Computed values

| Crystal | Case | Functional | Remark | Result |
|---|---|---|---|---|
| the gas-phase reaction SnCl(OiPr)3 → SnCl(OiPr)2 + OiPr | - | a collision-limit estimate on ωB97M(2)//PBE0-D3(BJ) | not checked against measurements | upper bound on log10(k∞/s⁻¹) at 200 °C -15.3; upper bound on log10(k∞/s⁻¹) at 300 °C -8.9; upper bound on log10(k∞/s⁻¹) at 400 °C -4.4 |
| amorphous In-Zn-O with In:Zn = 5:1 | O atom (neighbours In at 2.17 Å (which has 6 O), In at 2.19 Å (5 O), In at 2.25 Å (5 O), In at 2.41 Å (6 O); 1.79 Å from the defect) at an O vacancy (charge +2; the missing O was bonded to 4 In; nearest metals In at 2.1 Å, In at 2.2 Å, In at 2.3 Å, In at 2.3 Å and In at 3.4 Å) | HSE06 ΔSCF on r2SCAN geometries | not checked against measurements; a learned potential made the glass; includes a lasting rearrangement of the glass; without the cell's charged background, about 0.2 eV higher per unit of positive charge | oxygen 1s core-level binding energy minus its mean value in the film without defects 0.45 eV |